Calculated properties

crystal; system; method; Sn-N distance to the leaving ligand in the reactant [Å]; total Wiberg-Mayer bond order to the leaving ligand; relaxed force constant of the bond that breaks [N/m]; Bader charge on the leaving ligand in the reactant [e]; electronic dissociation energy to unrelaxed fragments [kJ/mol]
gas-phase reaction SnCl(NH2)3 → SnCl(NH2)2 + NH2; -; PBE0-D3(BJ); 2.009; 0.85; 279; -0.50; 327
gas-phase reaction SnCl3(NC4H8) → SnCl3 + NC4H8; NC4H8: pyrrolidino; PBE0-D3(BJ); 1.992; 0.83; 277; -0.42; 256